Simulation summary

According to LAK on r2SCAN geometries, a Ga atom (bonded to 5 O; 3.90 Å from the defect) at an O vacancy holding one H (charge -1; as H on metal; the missing O was bonded to 3 Ga; nearest metals Ga at 1.9 Å, Ga at 2.1 Å, Ga at 2.2 Å, Ga at 3.2 Å and Ga at 3.3 Å) in amorphous In-Ga oxide (In:Ga = 1:5) (remark: such values missed their lab check; a learned potential made the glass; metals trap two of the electrons, and in HSE06 such forms are almost never as stable as charge +1) has a ⁷¹Ga quadrupole coupling constant (C_Q) of 13.0 MHz.
At the HSE06 on r2SCAN geometries level, a Ga atom (bonded to 5 O; 3.67 Å from the defect) at interstitial H (charge -1; as H on metal; nearest metals Ga at 1.6 Å, Ga at 2.1 Å, Ga at 2.5 Å, Ga at 3.0 Å and Ga at 3.7 Å) in amorphous Ga-Zn mixed oxide with a molar Ga-to-Zn ratio of 5:1 (remark: such values missed their lab check; a learned potential made the glass; usually not the lowest form at this charge; includes a lasting rearrangement of the glass) shows a ⁷¹Ga quadrupole coupling constant (C_Q) of -28.4 MHz.
At the r2SCAN level, a Ga atom (bonded to 4 O; 3.55 Å from the defect) at an O vacancy (charge +2; the missing O was bonded to 2 Ga and 1 Zn; nearest metals Ga at 1.9 Å, Ga at 2.2 Å, Zn at 2.5 Å, Ga at 3.4 Å and Ga at 3.5 Å) in amorphous Ga-Zn oxide (Ga:Zn = 2:1) (remark: such values missed their lab check; a learned potential made the glass) shows a ⁷¹Ga quadrupole coupling constant (C_Q) of -18.5 MHz and an asymmetry parameter η of the electric field gradient tensor of 0.16.
At the LAK on r2SCAN geometries level, a Ga atom (bonded to 5 O; 3.64 Å from the defect) at an O vacancy holding one H (charge +1; as H on metal; the missing O was bonded to 2 Ga and 1 Zn; nearest metals Ga at 1.7 Å, Ga at 2.2 Å, Zn at 2.7 Å, Ga at 2.9 Å and Ga at 3.5 Å) in a-In–Ga–Zn–O with cation ratio In:Ga:Zn = 1:4:1 (remark: such values missed their lab check; a learned potential made the glass) shows a ⁷¹Ga quadrupole coupling constant (C_Q) of 18.1 MHz.
According to r2SCAN, a Ga atom (bonded to 4 O; 3.75 Å from the defect) at interstitial H (charge -1; as H on metal; nearest metals Zn at 1.6 Å, Zn at 2.2 Å, Zn at 2.4 Å, Zn at 2.8 Å and Ga at 2.8 Å) in amorphous Ga-Zn mixed oxide with a molar Ga-to-Zn ratio of 1:1 (remark: such values missed their lab check; a learned potential made the glass; usually not the lowest form at this charge; includes a lasting rearrangement of the glass) has a ⁷¹Ga quadrupole coupling constant (C_Q) of -34.9 MHz and an asymmetry parameter η of the electric field gradient tensor of 0.27.
At the LAK on r2SCAN geometries level, a Ga atom (bonded to 4 O; 3.94 Å from the defect) at an O vacancy (charge +2; the missing O was bonded to 2 Ga and 1 Zn; nearest metals Ga at 2.0 Å, Zn at 2.1 Å, Zn at 2.7 Å, Ga at 3.2 Å and Ga at 3.2 Å) in a-In–Ga–Zn–O with cation ratio In:Ga:Zn = 2:3:1 (remark: such values missed their lab check; a learned potential made the glass; includes a lasting rearrangement of the glass) shows a ⁷¹Ga quadrupole coupling constant (C_Q) of 15.7 MHz.
At the LAK on r2SCAN geometries level, a Ga atom (bonded to 5 O; 3.36 Å from the defect) (the lower in coupling of 2 such) at an O vacancy holding one H (charge -1; as H on metal; the missing O was bonded to 2 In and 2 Ga; nearest metals In at 1.8 Å, Ga at 2.0 Å, In at 2.1 Å, Ga at 2.5 Å and Ga at 3.7 Å) in amorphous In-Ga mixed oxide with a molar In-to-Ga ratio of 1:2 (remark: such values missed their lab check; a learned potential made the glass; metals trap two of the electrons, and in HSE06 such forms are almost never as stable as charge +1) shows a ⁷¹Ga quadrupole coupling constant (C_Q) of -14.6 MHz.